amorphous SiO2, one Xe atom, at one cell's bottleneck, in a ring of 7 Si and 7 O atoms, centred 2.07 Å from the nearest atom of the undisturbed glass, closest contact Xe to O 2.79 Å, at the transition state by r2SCAN+rVV10 (remark: a learned potential made the glass) → highest harmonic frequency of the guest (host atoms fixed) 170 cm-1, 2nd highest guest harmonic frequency in the frozen-host approximation 130 cm-1